formula & space group & method & result \\
\hline
TlAgPbF6 & P42nm & DFT-r2SCAN & V/N 17.8 Å³ per atom \\
monoclinic PuCuKBr$_{5}$ & C2/c, no. 15 & r²SCAN+rVV10 shifted to the HSE06 gap & refractive index at 589 nm at 16° to the c axis 1.89; index of refraction at 589 nm along a principal axis tilted 38° from a 1.97; refractive index for 589 nm light polarised parallel to the b-axis 1.98 \\
tetragonal AgLaO & P4/nmm, no. 129 & DFT-r2SCAN & V/N 21.4 Å³ per atom \\
trigonal Cs$_{2}$TeO$_{3}$ & P321, no. 150 & r²SCAN+rVV10 & mean atoms-in-molecules (AIM) basin volume for Cs 35.4 Å3; mean atoms-in-molecules (AIM) basin volume for Te 26.6 Å3; mean atoms-in-molecules (AIM) basin volume for O 18.8 Å3 \\
orthorhombic In$_{2}$Cs$_{2}$Br$_{5}$ & Ima2, no. 46 & r²SCAN+rVV10 & product of resistivity and electron mean free path along the least favourable axis 368 ×10⁻¹⁶ Ω m² \\
Hf$_{2}$Y$_{2}$O$_{7}$ pyrochlore & - & DFT-r2SCAN & stiffness coefficient c$_{11}$ 331 GPa; stiffness coefficient c$_{12}$ 108 GPa; stiffness coefficient c$_{44}$ 97.8 GPa \\
monoclinic Ta$_{2}$TiIn$_{2}$S$_{6}$ & C2/m, no. 12 & DFT-r2SCAN & ε$_{2}$^inter(3 eV) 6.8; ε$_{2}$^inter(5 eV) 8.3 \\
C26H26O8 & P-1 & DFT-HSE06 & calculated electronic band gap 3.90 eV \\
NiVO4 & C2/m & r²SCAN+U & stiffness coefficient c$_{11}$ 249 GPa; stiffness coefficient c$_{12}$ 109 GPa; stiffness coefficient c$_{13}$ 97.5 GPa; stiffness coefficient c$_{22}$ 316 GPa; stiffness coefficient c$_{23}$ 92.1 GPa; stiffness coefficient c$_{33}$ 125 GPa \\
Rb2Pa2O5F2 & I4/mmm & DFT-r2SCAN & r²SCAN energy gap without spin-orbit interaction 3.15 eV \\
Mg$_{3}$SiO$_{4}$F$_{2}$ norbergite & - & DFT-r2SCAN & mean atoms-in-molecules (AIM) basin volume for Mg 4.6 Å3; mean atoms-in-molecules (AIM) basin volume for Si 2.8 Å3; mean atoms-in-molecules (AIM) basin volume for O 15.1 Å3; mean atoms-in-molecules (AIM) basin volume for F 14.1 Å3 \\
monoclinic UNaCl$_{4}$ & C2/m, no. 12 & r²SCAN+rVV10 & energy above the convex hull 110 meV/atom; E$_{coh}$ per atom 4.24 eV per atom; ρ$_{calc}$ 3.96 g/cm^3; formation energy with SOC -2.147 eV per atom \\
monoclinic PuPbTl$_{2}$Cl$_{8}$ & P2/m, no. 10 & r²SCAN+rVV10 & electron effective mass parallel to the layers 34 m_e; electron density-of-states effective mass 9.3 m_e; effective density of states for electrons at T = 300 K 7.2e+20 cm^-3; spacing of the two lowest conduction bands in the spin channel of the CBM 0.20 eV; ΔE from CBM to opposite-spin CBM 1.09 eV; effective mass of holes 1.8 m_e \\
monoclinic Sc$_{6}$PSe$_{5}$ & C2/m, no. 12 & DFT-r2SCAN & orbital-resolved DOS at E$_{F}$ for Sc 3d (eV⁻¹ per Sc atom) 0.85; orbital-resolved DOS at E$_{F}$ for P 3p (eV⁻¹ per P atom) 0.017; orbital-resolved DOS at E$_{F}$ for Se 4p (eV⁻¹ per Se atom) 0.050 \\
CaLa4Si3O13 & P63 & DFT-r2SCAN & electron density-of-states effective mass 2.6 m_e; effective density of states for electrons at T = 300 K 1.1e+20 cm^-3; ΔE to next CB 0.04 eV; effective mass of holes 3.8 m_e; valence band DOS mass 5.6 m_e; effective density of states at the valence band edge at 300 K 3.3e+20 cm^-3 \\
tetragonal Zn$_{2}$Ag$_{2}$Sr & I4/mmm, no. 139 & DFT-r2SCAN & ε$_{2}$^inter(0.5 eV) 39; ε$_{2}$^inter(0.75 eV) 40; ε$_{2}$^inter(1 eV) 36; ε$_{2}$^inter(1.25 eV) 27; ε$_{2}$^inter(1.5 eV) 19; ε$_{2}$^inter(2 eV) 11 \\
Ca4Mg3Ir2 & C2/m & DFT-r2SCAN & avg. Bader charge (Ca) 1.20 e; avg. Bader charge (Mg) 0.72 e; avg. Bader charge (Ir) -3.48 e \\
orthorhombic NiMoAs & Pnma, no. 62 & DFT-r2SCAN & free-carrier plasma frequency 2.54 eV; Fermi-surface rms average of v$_{F}$ 2.59 ×10⁵ m/s; figure of merit ρ$_{0λ}$ 21.4 ×10⁻¹⁶ Ω m²; minimum unscreened plasma frequency 2.45 eV; ħω_p (max) 2.63 eV; ρλ product along the best axis 19.9 ×10⁻¹⁶ Ω m² \\
monoclinic Pb$_{2}$CmSbO$_{6}$ & C2/c, no. 15 & DFT-r2SCAN & Pb 6s PDOS per atom integrated over occupied states 1.8; occupied Pb 6s band center relative to the valence band maximum -5.89 eV; Pb 6p PDOS per atom integrated over occupied states 0.9; occupied Pb 6p band center relative to the valence band maximum -3.07 eV; Cm 6d electron count per atom (filled states) 1.3; mean energy of filled Cm 6d states referenced to the top of the valence band -3.89 eV \\
trigonal FeLaTeO$_{6}$ & P$\bar{3}$1c, no. 163 & r²SCAN+U & electron density-of-states effective mass 10 m_e; effective density of states for electrons at T = 300 K 8.2e+20 cm^-3; spacing of the two lowest conduction bands in the spin channel of the CBM 0.00 eV; effective mass of holes 6.9 m_e; valence band DOS mass 10 m_e; effective density of states at the valence band edge at 300 K 8e+20 cm^-3 \\
Tl2SnVF6 & Pmmn & r²SCAN + spin-orbit coupling & orbital magnetic moment of vanadium with spins along c -0.033 μB; vanadium orbital moment m$_{orb}$ for S ∥ a -0.030 μB \\
V2PtC & R-3m & DFT-r2SCAN & elastic shear modulus 127 GPa; Young's modulus E 328 GPa; Poisson's ratio ν 0.29; ρ$_{calc}$ 10.9 g/cm^3; bulk modulus −V(∂P/∂V) 257 GPa; A$_{U}$ 0.51 \\
cubic Tc$_{2}$Y$_{2}$O$_{7}$ & Fd$\bar{3}$m, no. 227 & DFT-HSE06 & calculated electronic band gap 2.89 eV \\
monoclinic VNaF$_{6}$ & C2/m, no. 12 & DFT-r2SCAN & calculated electronic band gap 3.63 eV \\